First-principles data

HSE06 on r2SCAN geometries run on low-density non-crystalline InGaZnO4 (mass density 5.24 g/cm³), O atom (bonded to 2 In and 2 Zn; 3.38 Å from the defect) at an O vacancy (charge 0; the missing O was bonded to 2 In and 1 Zn; nearest metals In at 1.8 Å, Zn at 2.1 Å, In at 2.5 Å, Ga at 3.1 Å and Ga at 3.6 Å) (remark: such values missed their lab check; a learned potential made the glass; the sign means little, as η is near 1) finished: quadrupole coupling C_Q of ¹⁷O = -2.18 MHz
PBEsol run on Ti-substituted Hf0.5Zr0.5O2 (monoclinic, P21/c) with a Ti cation fraction of 6.25%, clamped to the polar phase's (001) plane at +2% biaxial strain, in its own lowest orientation, one quasi-random Hf15Zr15Ti2O64 cell (remark: not checked against measurements) finished: mean static permittivity (at fixed strain) = 20.5, static permittivity normal to the film (at fixed strain, with its long axis in the film's plane and its twofold axis in the film's plane) = 23.9, mean optical permittivity = 5.24, lowest principal static permittivity (at fixed strain) = 16.8, middle principal static permittivity (at fixed strain) = 20.7, highest principal static permittivity (at fixed strain) = 23.9
r2SCAN+rVV10 run on polar orthorhombic HfO2 (space group Pca2_1) with 6.25% of the cations replaced by Y and 3.12% of the anions replaced by F, stress-free, one quasi-random Hf30Y2O62F2 cell, uniform polarization reversal through the tetragonal structure (remark: the tetragonal structure is distorted) finished: mean travel of the anions relative to the cations = 0.559 Å, effective charge of an anion over its travel = -1.87 e
transition-state theory on ωB97M-V//r2SCAN+rVV10 run on α-cristobalite SiO2(101) with 4.9 single silanols per nm², reaction Hf-O-H* + ZnEt2 → Hf-O-ZnEt* + C2H6 (next cycle's ligand exchange; following O-H* + HfCl4 → O-HfCl3* + HCl and then O-HfCl3* + H2O → O-HfCl2(OH)* + HCl and then O-HfCl2(OH)* + H2O → O-HfCl(OH)2* + HCl and then O-HfCl(OH)2* + H2O → O-Hf(OH)3* + HCl; the grafted Hf is bonded to one O and one OH of the surface), 1.63 nm² cell (remark: r2SCAN+rVV10 missed its lab check on barriers) finished: log10 of the rate constant of crossing the barrier in s⁻¹ (from the adsorbed state, 300 °C) = 5.0, log10 of the rate constant of crossing the barrier in s⁻¹ (from the adsorbed state, 400 °C) = 6.2
r2SCAN on HSE06 geometries run on diamond cubic Si (Fd-3m), Pd on Si's site, charge -1, spin 1/2, about C1 symmetry, nucleus: Pd with 4 Si at 2.31 to 2.36 Å, part of the defect and with the most spin (remark: transition-metal guests' couplings missed their lab check; not the lowest state that a search found; the ground state is unsure; the orbital term is left out, and may be large) finished: axial ¹⁰⁵Pd hyperfine coupling b (A∥ = a + 2b) = -20.1 MHz
RPBE-D3//r2SCAN+rVV10 run on HI adsorbed on amorphous HfO2 with 6.7 OH per nm², coverage 0.84 per nm², reacted: split into I (on Hf) and H (on O), 1 I-H bond opened (remark: not checked against measurements; one small patch, and a learned potential made the glass; other products may be lower) finished: reactive adsorption energy from the gas (negative if exothermic) = -1.33 eV
PBEsol on HSE06 geometries run on w-aluminum nitride, carbon in an interstitial position, charge +1, spin 1/2, about Cs symmetry, nucleus: N with 4 Al at 1.86 to 1.91 Å, 3.73 Å from the atom with the most spin, mean of 2 alike finished: isotropic ¹⁴N hyperfine coupling a = 3.90 MHz, axial ¹⁴N hyperfine coupling b (A∥ = a + 2b) = 0.96 MHz, net spin on the atom (in its Voronoi cell) = 0.017 electrons
r2SCAN+rVV10//rev-vdW-DF2 run on reaction Ru(chd)* + O* → Ru* + cyclo[CH(O)CH2CH2CHCHCH]* on Ru(10-11), chd: 1,3-cyclohexadiene (remark: the same calculation in rev-vdW-DF2 missed its lab check; the saddle is only one stage's, and another may be higher; DFT didn't follow the whole path) finished: activation barrier from the separately adsorbed reactants = 2.01 eV
r2SCAN run on an O vacancy near the interface of HfO2/SiO2 on Si(001), 2.1 Å into the amorphous SiO2 from interface 2, the first interface of SiO2 with HfO2, at a site bonded to 2 Si (remark: one site in one model; shallow levels aren't counted) finished: stable charge across the gap of Si = 0.00 e
PBE0-D3(BJ)/SMD//B3LYP-D4 run on the aqueous cleavage of the Ge-Si bond of GeF3-SiH3 (a cluster model of SiGe) by F⁻, 3 further explicit waters, etchant at 1 mol/L, an alternative to the lowest path found, associative path (remark: this method missed its lab check; rough, as a constrained structure stands in for a saddle; ωB97M-V's barriers for Ge and SiGe are far above those from measured etch rates) finished: Gibbs energy barrier at 25 °C (largest rise from the reactants or any minimum reached first) = 156.1 kJ/mol
r2SCAN-D4//ωB97X-D3(BJ) run on gaseous Ta(NtBu)(OH)2, name: (tert-butylimido)dihydroxotantalum (remark: not checked against measurements) finished: vertical ionization energy = 7.47 eV, adiabatic ionization energy = 6.84 eV, vertical electron affinity = 0.62 eV, adiabatic electron affinity = 0.73 eV, anion vertical detachment energy = 0.79 eV
TASK on r2SCAN+rVV10 geometries run on a shorted capacitor of tetragonal (P4mm) BaTiO3 (001) between RuO2-ended SrRuO3(001) electrodes, 17 cation planes thick, ending in BaO, cubic perovskite SrRuO3 strained to fit the film, abrupt single-domain model (remark: not checked against measurements; sensitive to spin) finished: out-of-plane electric field in the film (negative if it opposes the polarization) = -2.6 MV/cm
RPBE on rescaled r2SCAN geometries run on titanium disilicide (Fddd), freestanding 0.21 nm thick membrane with (001) surface orientation, made, with a the shortest axis and c the longest, 1 atomic layer finished: density of states at the Fermi level = 0.798 states/(eV atom)
transition-state theory on rev-vdW-DF2//r2SCAN+rVV10 run on bare W(110), reaction Mo(cht)(CO)3 → C10H7MoO3* + H* (by C-H scission; Mo(cht)(CO)3 = tricarbonyl(cycloheptatriene)molybdenum) at a full inhibitor layer of bis(dimethylamino)dimethylsilane (bound by SiMe2(NMe2)2 → SiC4H12N* + C2H6N*; 1.3 per nm²), less one molecule per cell,, 1.48 nm² cell, gas at 10 Pa (remark: not checked against measurements; with estimated vibrations) finished: Arrhenius activation energy of the reaction from the adsorbed state (250 °C) = 0.61 eV, log10 of the rate constant of the reaction from the adsorbed state in s⁻¹ (250 °C) = 7.3, log10 of the reverse rate constant in s⁻¹ (250 °C) = 5.4, log10 of the reaction probability per collision (250 °C) = 0.0
HSE06 run on beta-Ga2O3 (C2/m), B on Ga's site, on the 4i site with 4 O neighbours at a mean 1.85 Å finished: lowest stable charge = 0.00 e
r2SCAN run on tetragonal SnO2 (P42/mnm) doped with 5.7×10²⁰ cm⁻³ Mo (2.08% of the Sn sites), periodic array of neutral dopants, at the undoped r2SCAN lattice, no spin-orbit coupling (remark: not checked against measurements; one dopant per cell can't show mixed charge states; dopant states pin the Fermi level, so the carrier count is an estimate) finished: number of free electrons per dopant = 0.18